Computed values

| compound | case | method | remark | minimum Zn(molecule)–H(inhibitor) distance [Å] | precursor Zn height above the top non-hydrogen atom of the undisturbed layer [Å] | Q_Bader(adsorbate) [e] |
|---|---|---|---|---|---|---|
| clean (100) surface of TiN | diethylzinc adsorbed on a full inhibitor layer of butanethiol (bound by BuSH → C4H9S* + ½ H2; 5.6 per nm²), 1.78 nm² supercell | r2SCAN+rVV10 | its electronic state is in doubt; the reference layer relaxed to a lower form | 2.52 | 2.5 | 0.00 |
| a-Al₂O₃ with an OH site density of 7.2 sites/nm² | diethylzinc adsorbed on a full inhibitor layer of aniline (bound by aniline + OH* → C6H6N* + H2O; 4.5 per nm²), 1.11 nm² supercell | r2SCAN+rVV10 | one patch of a glass that a learned potential made; the slab has a lower form | 2.64 | 1.6 | 0.00 |